Computed values

formula	symmetry	functional	Ga-site Vzz [×10²¹ V/m²]	quadrupole asymmetry parameter for gallium	abs(CQ) for Ga [MHz]	highest pure quadrupole resonance frequency of gallium [MHz]
intermetallic Hf4RhGa	#97	DFT-r2SCAN	5.25	0.00	21.7	10.9